Ta4Cr7Mo (No. 35), two dopants in close proximity / SevenNet-0 (machine-learned potential) / energy of the pair relative to the two isolated defects 0.032 eV
La6Cu3Zn10In2Ga9 (No. 3), two dopants in close proximity / HSE06 (remark: doubtful: it includes the strain energy of another functional's geometry) / energy of the pair relative to the two isolated defects 0.099 eV
Ta5MoMn2Ga4C4 (No. 8), dopants on mutually distant sites / r2SCAN (remark: doubtful: the reference from which the result counts may be unsound) / energy of the pair relative to the two isolated defects -0.143 eV
Ca2Hf2Ge2O9Cl (No. 1), dopants on mutually distant sites / r2SCAN (remark: doubtful: the cells may differ in a second way, such as a distortion that only some of them made, so their differences needn't come from the stated change) / energy of the pair relative to the two isolated defects -2.663 eV
Hg3Zn5FeSe9 (Cm), close pair / HSE06 (remark: doubtful: it includes the strain energy of another functional's geometry) / energy of the pair relative to the two isolated defects -1.196 eV
Mg2Cd4Hg2AsTe7 (No. 1), two dopants in close proximity / SCAN+rVV10 (remark: doubtful: it includes the strain energy of another functional's geometry) / energy of the pair relative to the two isolated defects -0.026 eV
ordered Ir3Te7.5Se0.5 (No. 1), intermediate pair configuration / rMS-RPBEl (remark: doubtful: it includes the strain energy of another functional's geometry) / energy of the pair relative to the two isolated defects -0.344 eV
MgCd5Zn6S9Se3 (No. 8), two dopants in close proximity / SCAN+rVV10 (remark: doubtful: it includes the strain energy of another functional's geometry) / energy of the pair relative to the two isolated defects 0.028 eV
Ti4Si2CdSb5 (No. 8), dopants on mutually distant sites / PET-OMat-S (machine-learned potential) / energy of the pair relative to the two isolated defects -0.092 eV
Ta7MoSi4 (No. 74), dopants on mutually distant sites / PET-MAD-S 1.6 (machine-learned potential) / energy of the pair relative to the two isolated defects -0.006 eV
Mo4Cr2S4AsSe7 (No. 6), two dopants in close proximity / GAM (remark: doubtful: it includes the strain energy of another functional's geometry) / energy of the pair relative to the two isolated defects -0.194 eV
Ag9PdCu6 (No. 12), dopants on mutually distant sites / PBEsol / energy of the pair relative to the two isolated defects 0.004 eV